DFT results

Crystal; Theory; D(E) averaged from about 0.2 eV below to about 0.2 eV above EF [states/eV per atom]; Average Fermi velocity [10⁵ m/s]; Polycrystalline shear modulus in the Voigt-Reuss-Hill approximation [GPa]; Hill-averaged Young's modulus [GPa]; C11 [GPa]; C12 [GPa]; expt.
Pd; GGA-PBE; 2.166; 2.846; 46.80; 128.3; 199.9; 149.3; shear modulus = 44.1 GPa (polycrystal, 293 K), Young's modulus = 113 GPa (291 K), C11 = 227.1 GPa (cubic, single crystal), C12 = 176 GPa (fcc, 298 K)